Computed values

Formula & Space group & Functional & Magnetic moment [μB/atom] \\
\hline
triclinic MgBe$_{2}$H$_{6}$ & #1 & r2SCAN meta-GGA & 0.00 \\
Mn2Pt8Si3 & I4/mmm & r2SCAN meta-GGA & 0.00 \\
orthorhombic BaAg$_{2}$SiTe$_{4}$ & #23 & r2SCAN+rVV10 & 0.00 \\
hexagonal Fe$_{2}$Ge & #191 & r2SCAN meta-GGA & 0.00 \\
Li2MgSiSe4 & Pna21 & r2SCAN+rVV10 & 0.00 \\
monoclinic V$_{3}$Mo$_{2}$O$_{6}$ & #12 & r2SCAN+U & 0.27 \\
rhombohedral ZnFeScO$_{4}$ & #160 & r2SCAN+U+rVV10 & 0.00 \\
monoclinic TaSe$_{2}$Cl$_{2}$ & #12 & r2SCAN+rVV10 & 0.00 \\